| Compound | Symmetry | Case | Functional | Remark | Result |
|---|---|---|---|---|---|
| BaLaPd2As2 (barium lanthanum palladium arsenide) | P-3m1 | neutral palladium monovacancy, 24-atom cell, chemical potentials of the pure elements | DFT-HSE06 | doubtful: it includes the strain energy of another functional's geometry | ΔEf 1.5 eV |
| Co2NiCu | P3m1 | (11-20) surface, 3.7 Å film | DFT-HSE06 | - | density of electronic states g(E) within roughly 0.2 eV on either side of the Fermi level 0.157 states/eV per atom; maximum local spin moment 2.251 μ_B |